Task: estimate the r2SCAN result for Al<sub>5</sub>As<sub>2</sub>Sb<sub>3</sub> in Imm2.
Answer: unit-cell parameter a 4.228 Å, unit-cell parameter b 21.19 Å, lattice constant c 5.955 Å, density ρ 4.047 g/cm³ and average nearest-neighbor distance ⟨d<sub>NN</sub>⟩ 2.541 Å

Task: estimate the HSE06+D3 result for IrSF in P3m1 (under 2 GPa).
Answer: volumetric strain -4.836 %

Task: estimate the HSE06 result for NaBeAs in P-6m2.
Answer: calculated lowest direct band-gap energy E<sub>dir</sub> 1.973 eV

Q: What does MACE-MPA-0+D3(BJ) (machine-learned potential) give for ScSBr in C2/m?
A: The cell volume per atom is 28.0 Å^3/atom.

Task: estimate the PBEsol+SOC result for LiTaIrGa intermetallic in F-43m.
Answer: calculated energy band gap 0.53 eV

Task: estimate the r2SCAN+D3(BJ) result for MgAlGaSnAs<sub>4</sub> in I-4.
Answer: cell volume per atom 24.7 Å^3/atom

Task: estimate the HSE06 result for Sc3Pd2Al3Si in P-62m (remark: without LO-TO splitting).
Answer: highest-frequency Γ mode without LO–TO splitting 327 cm^-1

Q: What does r2SCAN give for NbCoMo<sub>4</sub> intermetallic in Cmmm?
A: The density ρ is 9.638 g/cm³, the average nearest-neighbor distance ⟨d<sub>NN</sub>⟩ is 2.691 Å, the unit-cell parameter a is 4.458 Å, the unit-cell parameter b is 9.362 Å, the lattice constant c is 4.422 Å and the average nearest-neighbor distance at the 8-coordinate Co site is 2.729 Å.

Q: What does MACE-MPA-0 (machine-learned potential) give for V<sub>6</sub>RuMo intermetallic in Amm2?
A: The cell volume per atom is 13.8 Å^3/atom.

Task: estimate the r2SCAN result for ZrTiGe (zirconium titanium germanide) in I4/mmm.
Answer: unit-cell parameter a 3.810 Å, lattice constant c 14.96 Å, density ρ 6.476 g/cm³, average nearest-neighbor distance ⟨d<sub>NN</sub>⟩ 2.737 Å and average distance from Zr to its 5 nearest neighbors 2.803 Å

Q: What does PBEsol give for Nb<sub>6</sub>VZn intermetallic in I4/mmm?
A: The single-crystal elastic constant C33 is 248.0 GPa, the single-crystal elastic constant C44 is 28.08 GPa, the Hill-averaged Poisson ratio is 0.396, the polycrystalline longitudinal elastic wave velocity v<sub>l</sub> is 5.199 km/s, the transverse sound velocity v<sub>t</sub> of the polycrystalline aggregate is 2.160 km/s and the Debye temperature from elastic constants is 285.3 K.

Experimentally, Si2Te3 (P-31c) has a band gap of 2.2 eV.
Task: estimate the HSE06 result for Si<sub>2</sub>Te<sub>3</sub> (silicon sesquitelluride) in P-31m.
Answer: calculated energy band gap 0.00 eV

Q: What does PBEsol give for Hf<sub>3</sub>TiP<sub>4</sub> (hafnium titanium phosphide) in P3m1?
A: The DOS within ~0.2 eV of E<sub>F</sub> is 0.274 states/eV per atom, the G<sub>Hill</sub> is 90.65 GPa, the Young's modulus E in the Hill approximation is 227.0 GPa, the single-crystal elastic constant C11 is 229.5 GPa, the single-crystal elastic constant C12 is 102.7 GPa and the single-crystal elastic constant C13 is 111.3 GPa.

Q: What does PBEsol give for 2H-YCuO<sub>2</sub>?
A: The median photon energy hν for optical transitions is 6.098 eV.

Q: What does PET-OMat-S (machine-learned potential) give for V<sub>3</sub>Co<sub>6</sub>ZnGa<sub>2</sub> intermetallic in Immm?
A: The transverse sound velocity v<sub>t</sub> of the polycrystalline aggregate is 3.454 km/s and the Debye temperature from elastic constants is 502.7 K.

Q: What does HSE06 give for ZnAg<sub>3</sub> intermetallic in Pm-3m?
A: The DOS within ~0.2 eV of E<sub>F</sub> is 0.229 states/eV per atom and the average v<sub>F</sub> is 14.79 10⁵ m/s.

Task: estimate the r2SCAN+SOC result for W<sub>2</sub>RhC (tungsten rhodium carbide) in P6<sub>3</sub>/mmc.
Answer: DOS within ~0.2 eV of E<sub>F</sub> 0.546 states/eV per atom

Measurements on LiNb3O8 (P21/c) at ambient pressure find a static permittivity of 34.
Task: estimate the PBEsol result for LiNb<sub>3</sub>O<sub>8</sub> (lithium triniobate) in Cm (under 2 GPa).
Answer: static ε<sub>r</sub> 28.0

Task: estimate the HSE06 result for Cs2MoOBr5 in I4mm.
Answer: unit-cell parameter a 7.729 Å, lattice constant c 10.90 Å, density ρ 3.965 g/cm³, average nearest-neighbor distance ⟨d<sub>NN</sub>⟩ 2.667 Å, minimum first-shell distance around Cs 3.859 Å and distance from cesium to the furthest atom in its first coordination sphere 3.958 Å

Q: What does PBEsol give for Pb3CdSe4 in C2/m (remark: doubtful)?
A: The mean electronic dielectric constant ε<sub>∞</sub> is 19.40 and the zero-frequency electronic refractive index (directional average) is 4.405.

Task: estimate the r2SCAN result for SiSe<sub>2</sub> (silicon(IV) selenide) in Ibam.
Answer: cell volume per atom 29.6 Å^3/atom

Task: estimate the PBEsol result for MgGeN<sub>2</sub> (magnesium germanium nitride) in R3m (remark: doubtful: the gap is so narrow that the bands may be inverted).
Answer: effective mass of electrons 0.10 m₀

Task: estimate the HSE12 result for GeSn2Se6 in C2/m.
Answer: calculated energy band gap 1.15 eV

Task: estimate the r2SCAN result for Ta<sub>2</sub>V<sub>4</sub>C<sub>3</sub>N<sub>3</sub> in P3m1.
Answer: cell volume per atom 9.5 Å^3/atom

Q: What does LAK give for Pt2CdGa in P4/mmm (remark: doubtful)?
A: The average v<sub>F</sub> is 8.613 10⁵ m/s.

Task: estimate the PET-MAD-S 1.6 (machine-learned potential) result for V<sub>4</sub>ZnSnC<sub>2</sub> (vanadium zinc tin carbide) in P-6m2.
Answer: G<sub>Hill</sub> 85.94 GPa, Young's modulus E in the Hill approximation 214.8 GPa, single-crystal elastic constant C11 263.5 GPa, single-crystal elastic constant C12 78.54 GPa, single-crystal elastic constant C13 100.1 GPa and single-crystal elastic constant C33 208.2 GPa

Task: estimate the r2SCAN result for In<sub>3</sub>TePS in P3m1.
Answer: direction-averaged Drude plasma frequency 5.893 eV, in-plane Drude plasma frequency 5.880 eV, unscreened plasma frequency along c 5.918 eV, mean ρ<sub>0</sub> × λ over crystal directions 15.54 10⁻¹⁶ Ω m², basal-plane ρλ 15.56 10⁻¹⁶ Ω m² and ρλ along the c-axis 15.49 10⁻¹⁶ Ω m²

Q: What does AM05 give for V<sub>3</sub>Ta<sub>2</sub>NbC<sub>6</sub> (vanadium tantalum niobium carbide) in P4mm?
A: The DOS within ~0.4 eV of E<sub>F</sub> is 0.480 states/eV per atom.

Q: What does HSE06 give for CuGa2AsS2 in I-4m2 (+1% uniaxial strain along [100])?
A: The calculated lowest direct band-gap energy E<sub>dir</sub> is 1.076 eV, the E<sub>strain</sub> is 0.704 meV/atom and the uniaxial stress (tension positive) is 1.106 GPa.

Q: What does LDA give for Y<sub>3</sub>Se<sub>2</sub>SF<sub>3</sub> in R32?
A: The cell volume per atom is 16.7 Å^3/atom.

Q: What does r2SCAN give for Al<sub>3</sub>Au<sub>2</sub>Zn intermetallic in P4/mmm?
A: The ρλ along the c-axis is 33.67 10⁻¹⁶ Ω m².

Task: estimate the PET-MAD-S 1.6 (machine-learned potential) result for YScSe<sub>2</sub> (yttrium scandium selenide) in R3m.
Answer: cell volume per atom 22.2 Å^3/atom